C-type Y$_{2}$O$_{3}$, yttrium-site germanium adjacent to yttrium-site zirconium, charge +1, spin 1/2, on the Y site with 6 O at a mean 2.28 Å and the Y site with 6 O at a mean 2.28 Å, about C1 symmetry, nucleus: Ge with 3 O at 1.84 to 1.90 Å, part of the defect and with the most spin; HSE06 (remark: this charge is never the stable one; the isotropic part lacks core polarization); principal ⁷³Ge hyperfine value (smallest in size): -835 MHz; principal ⁷³Ge hyperfine value (middle in size): -836 MHz; principal ⁷³Ge hyperfine value (largest in size): -884 MHz
corundum (Al$_{2}$O$_{3}$), aluminum-site germanium adjacent to oxygen-site nitrogen, charge +1, spin 1/2, about C1 symmetry, nucleus: Ge with 1 N at 1.85 Å and 5 O at 1.85 to 1.99 Å, part of the defect, 1.85 Å from the atom with the most spin; HSE06 (remark: the isotropic part lacks core polarization); principal ⁷³Ge hyperfine value (smallest in size): 18.8 MHz; principal ⁷³Ge hyperfine value (middle in size): 19.1 MHz; principal ⁷³Ge hyperfine value (largest in size): 20.0 MHz
rutile GeO$_{2}$, germanium-site zinc, charge 0, spin 1, about Cs symmetry, nucleus: Ge with 6 O at 1.82 to 1.95 Å, 1.95 Å from the atom with the most spin; HSE06 (remark: the isotropic part lacks core polarization); principal ⁷³Ge hyperfine value (smallest in size): 6.37 MHz; principal ⁷³Ge hyperfine value (middle in size): 6.68 MHz; principal ⁷³Ge hyperfine value (largest in size): 6.93 MHz
diamond-cubic Ge (No. 227), iron at an interstitial site, at the measured lattice, charge +1, spin 3/2, about C3v symmetry, nucleus: Ge with 4 Ge at 2.44 to 2.45 Å, 4.75 Å from the atom with the most spin, mean of 3 alike; HSE06 (remark: the isotropic part lacks core polarization); principal ⁷³Ge hyperfine value (smallest in size): -1.32 MHz; principal ⁷³Ge hyperfine value (middle in size): -1.33 MHz; principal ⁷³Ge hyperfine value (largest in size): -1.73 MHz
diamond (C), substitutional germanium adjacent to substitutional nitrogen, charge 0, spin 1/2, about Cs symmetry, nucleus: Ge with 1 N at 1.73 Å and 3 C at 1.77 to 1.79 Å, part of the defect, 2.69 Å from the atom with the most spin; HSE06 (remark: the isotropic part lacks core polarization); principal ⁷³Ge hyperfine value (smallest in size): 0.50 MHz; principal ⁷³Ge hyperfine value (middle in size): 0.88 MHz; principal ⁷³Ge hyperfine value (largest in size): 1.45 MHz